{"compound": "amorphous SiO2 with 4.1 OH per nm²", "system": "reaction O-H* + HfI4 → O-HfI3* + HI at a full inhibitor layer of bis(dimethylamino)dimethylsilane (bound by SiMe2(NMe2)2 + H* → SiC4H12N* + C2H7N; 2.1 per nm²), 1.45 nm² cell, gas at 10 Pa", "method": "transition-state theory on ωB97M-V//r²SCAN+rVV10", "remark": "not checked against measurements; one patch of a glass that a learned potential made; the slab has a lower form; with estimated vibrations", "log₁₀ of the net reaction rate per surface site (s⁻¹) at 150 °C, side reactions ignored": 3.1, "log₁₀ of the net reaction rate per surface site (s⁻¹) at 250 °C, side reactions ignored": 2.3, "log₁₀ of the net reaction rate per surface site (s⁻¹) at 350 °C, side reactions ignored": 1.7}